a-In-Ga-O (cation ratio In:Ga = 1:2), Ga atom (bonded to 5 O at 1.86 to 2.34 Å), defect-free, melt-quenched sample 6 | r²SCAN with semicore states (remark: such values missed their lab check; a learned potential made the glass) | ⁷¹Ga NMR quadrupolar coupling parameter C_Q -12.8 MHz
amorphous Ga2O3, Ga atom (bonded to 5 O; 2.00 Å from the defect) at an O vacancy (charge +2; the missing O was bonded to 3 Ga; nearest metals Ga at 1.7 Å, Ga at 2.0 Å, Ga at 2.8 Å, Ga at 3.3 Å and Ga at 3.3 Å) | HSE06 on r²SCAN geometries (remark: such values missed their lab check; a learned potential made the glass; includes a lasting rearrangement of the glass) | ⁷¹Ga NMR quadrupolar coupling parameter C_Q 26.4 MHz
amorphous oxide with a metal composition of In:Ga:Zn = 1:4:1, Ga atom (bonded to 5 O; 3.22 Å from the defect) at interstitial H (charge -1; as H on metal; nearest metals Ga at 1.8 Å, In at 1.9 Å, Ga at 2.2 Å, Ga at 3.2 Å and Ga at 3.3 Å) | r²SCAN (remark: such values missed their lab check; a learned potential made the glass; usually not the lowest form at this charge; includes a lasting rearrangement of the glass) | ⁷¹Ga NMR quadrupolar coupling parameter C_Q -15.0 MHz | electric field gradient asymmetry parameter 0.52
a-In-Ga-O (cation ratio In:Ga = 1:5), Ga atom (bonded to 5 O; 3.95 Å from the defect) (the lower in coupling of 2 such) at an O vacancy holding one H (charge -1; as H on metal; the missing O was bonded to 3 Ga; nearest metals Ga at 1.8 Å, Ga at 1.8 Å, Ga at 2.6 Å, Ga at 3.4 Å and Ga at 3.5 Å) | LAK on r²SCAN geometries (remark: such values missed their lab check; a learned potential made the glass; metals trap two of the electrons, and in HSE06 such forms are almost never as stable as charge +1; includes a lasting rearrangement of the glass) | ⁷¹Ga NMR quadrupolar coupling parameter C_Q -13.8 MHz
a-Ga-Zn-O (cation ratio Ga:Zn = 2:1), Ga atom (bonded to 4 O; 3.50 Å from the defect) at interstitial H (charge -1; as H on metal; nearest metals Ga at 1.6 Å, Ga at 3.3 Å, Ga at 3.4 Å, Ga at 3.5 Å and Ga at 3.5 Å) | r²SCAN (remark: such values missed their lab check; a learned potential made the glass; usually not the lowest form at this charge) | ⁷¹Ga NMR quadrupolar coupling parameter C_Q 13.1 MHz | electric field gradient asymmetry parameter 0.59
a-Ga-Zn-O (cation ratio Ga:Zn = 5:1), Ga atom (bonded to 4 O; 3.92 Å from the defect) at an O vacancy (charge +2; the missing O was bonded to 3 Ga; nearest metals Ga at 2.2 Å, Ga at 2.3 Å, Ga at 2.4 Å, Ga at 2.9 Å and Ga at 3.3 Å) | HSE06 on r²SCAN geometries (remark: such values missed their lab check; a learned potential made the glass) | ⁷¹Ga NMR quadrupolar coupling parameter C_Q 27.7 MHz
amorphous oxide with a metal composition of In:Ga:Zn = 2:3:1, Ga atom (bonded to 4 O; 3.45 Å from the defect) at an O vacancy holding one H (charge +1; as H on metal; the missing O was bonded to 1 In, 1 Ga and 1 Zn; nearest metals In at 1.7 Å, Zn at 2.1 Å, Ga at 2.4 Å, In at 3.2 Å and In at 3.4 Å) | HSE06 on r²SCAN geometries (remark: such values missed their lab check; a learned potential made the glass; includes a lasting rearrangement of the glass) | ⁷¹Ga NMR quadrupolar coupling parameter C_Q -14.6 MHz
a-Ga-Zn-O (cation ratio Ga:Zn = 1:1), Ga atom (bonded to 4 O at 1.79 to 1.86 Å), defect-free, melt-quenched sample 6 | LAK on r²SCAN geometries (remark: such values missed their lab check; a learned potential made the glass) | ⁷¹Ga NMR quadrupolar coupling parameter C_Q -11.5 MHz